Simulation summary

According to r2SCAN, La5Cu2Au (space group I4/mcm) has a mean net atomic charge of La from Bader analysis of 0.93 e, a mean net atomic charge of Cu from Bader analysis of -1.30 e and a mean net atomic charge of Au from Bader analysis of -2.06 e.
At the r2SCAN level, intermetallic MgPd3Al3 (space group R-3m) shows a mean net atomic charge of Mg from Bader analysis of 1.59 e, a mean net atomic charge of Pd from Bader analysis of -2.06 e and a mean net atomic charge of Al from Bader analysis of 1.53 e.
According to r²SCAN+rVV10, Na2AgCaBr5 (space group Cmc21) has a mean net atomic charge of Na from Bader analysis of 0.89 e, a mean net atomic charge of Ag from Bader analysis of 0.47 e, a mean net atomic charge of Ca from Bader analysis of 1.55 e and a mean net atomic charge of Br from Bader analysis of -0.76 e.
At the r²SCAN+rVV10 level, anti-PbCl2-type caesium selenide shows a mean net atomic charge of Cs from Bader analysis of 0.73 e and a mean net atomic charge of Se from Bader analysis of -1.46 e.